{"formula": "MgCu2-type SrAl2", "xc": "r2SCAN", "hyperbolic window width ΔE [eV]": 0.00, "chroma C*": 6, "L* colour parameter": 80, "a*": 6, "CIELAB b*": -1, "lowest principal plasma energy [eV]": 5.35}
{"formula": "zircon-type LuPO4", "xc": "HSE06", "calculated VBM–CBM gap [eV]": 8.09, "lab value": "band gap 8.27 eV (approximate value)"}
{"formula": "monoclinic Ga4Te7Cl2", "sg": "P2/m", "xc": "r²SCAN+rVV10", "highest hole effective mass in any crystal direction [m_e]": 6.26, "VB1–VB2 splitting at the VBM [eV]": 0.48, "smallest splitting between the lowest and next conduction bands near the conduction band minimum [eV]": 0.15, "minimum splitting between the top two valence bands near the VBM [eV]": 0.27, "abs(E_c↑ − E_c↓) [eV]": 0.00, "abs(E_v↑ − E_v↓) [eV]": 0.00}
{"formula": "SrRh2P2", "sg": "I4/mmm", "xc": "r2SCAN", "electronic DOS g(E_F) [per eV per atom]": 0.577}